Boltzmann equation in the hybrid HSE06 predicts that SnBeAg2Se4 (No. 82) (temperature: 300) has an average κL at 300 K (HSE06, BTE) of 1.30 W/mK, a lowest directional lattice thermal conductivity at 300 K from the Boltzmann transport equation with HSE06 of 1.22 W/mK, a ratio of largest to smallest principal lattice thermal conductivity at 300 K from the phonon Boltzmann equation at the HSE06 level of 1.10, a mean relative phonon linewidth at 300 K (BTE, HSE06) of 3.83 % and a coherence fraction κC/κL at 300 K (HSE06, BTE) of 7.50 %.
Boltzmann equation in the hybrid HSE06 gives MnNiSb2O6 (No. 15) (temperature: 300) (remark: without scattering by spins) an average κL at 300 K (HSE06, BTE) of 4.14 W/mK, a lowest directional lattice thermal conductivity at 300 K from the Boltzmann transport equation with HSE06 of 3.35 W/mK and a ratio of largest to smallest principal lattice thermal conductivity at 300 K from the phonon Boltzmann equation at the HSE06 level of 1.64.
Boltzmann equation in the hybrid HSE06 gives Sc2SeS2 (Fddd) (temperature: 300) an average κL at 300 K (HSE06, BTE) of 5.07 W/mK, a κL along the lowest-κL direction (HSE06, 300 K) of 4.86 W/mK, a lattice thermal conductivity anisotropy κ_max/κ_min at 300 K (HSE06) of 1.1, a mode-averaged phonon linewidth normalized by frequency at 300 K with the HSE06 hybrid functional of 1.2 % and a coherence fraction κC/κL at 300 K (HSE06, BTE) of 6.39 %.
As measured, BAs (F-43m) has a thermal conductivity of 1260 W/(m K) (zincblende, single crystal, 298 K, isotopically pure 10B, highest of many spots, time-domain thermoreflectance). Boltzmann equation in the hybrid HSE06 gives zinc-blende boron monoarsenide (temperature: 300) an average κL at 300 K (HSE06, BTE) of 1572.22 W/mK, a lowest directional lattice thermal conductivity at 300 K from the Boltzmann transport equation with HSE06 of 1572.22 W/mK, a ratio of largest to smallest principal lattice thermal conductivity at 300 K from the phonon Boltzmann equation at the HSE06 level of 1.00, a mean relative phonon linewidth at 300 K (BTE, HSE06) of 0.02 % and a coherence fraction κC/κL at 300 K (HSE06, BTE) of 0.04 %.
Boltzmann equation in the hybrid HSE06 gives CuGeAsS (R3m) (temperature: 300) an average κL at 300 K (HSE06, BTE) of 11.83 W/mK, a lowest directional lattice thermal conductivity at 300 K from the Boltzmann transport equation with HSE06 of 9.43 W/mK, a ratio of largest to smallest principal lattice thermal conductivity at 300 K from the phonon Boltzmann equation at the HSE06 level of 1.38, a mean relative phonon linewidth at 300 K (BTE, HSE06) of 1.43 % and a coherence fraction κC/κL at 300 K (HSE06, BTE) of 0.85 %.
Boltzmann equation in the hybrid HSE06+D3 gives Si2Te (Cmcm) (temperature: 300) (remark: without scattering by electrons) an average κL at 300 K (HSE06, BTE) of 12.17 W/mK, a lowest directional lattice thermal conductivity at 300 K from the Boltzmann transport equation with HSE06 of 1.20 W/mK and a ratio of largest to smallest principal lattice thermal conductivity at 300 K from the phonon Boltzmann equation at the HSE06 level of 19.61.
Boltzmann equation in the hybrid HSE06 gives Ca4MnO5 (C2/m) (temperature: 300) (remark: without scattering by spins) an average κL at 300 K (HSE06, BTE) of 4.58 W/mK, a κL along the lowest-κL direction (HSE06, 300 K) of 3.61 W/mK and a lattice thermal conductivity anisotropy κ_max/κ_min at 300 K (HSE06) of 1.51.
Boltzmann equation in the hybrid HSE06 gives ZnCu2SiSeS3 (No. 8) (temperature: 300) an average κL at 300 K (HSE06, BTE) of 5.83 W/mK, a lowest directional lattice thermal conductivity at 300 K from the Boltzmann transport equation with HSE06 of 5.49 W/mK, a ratio of largest to smallest principal lattice thermal conductivity at 300 K from the phonon Boltzmann equation at the HSE06 level of 1.15, a mean relative phonon linewidth at 300 K (BTE, HSE06) of 2.68 % and a coherence fraction κC/κL at 300 K (HSE06, BTE) of 1.94 %.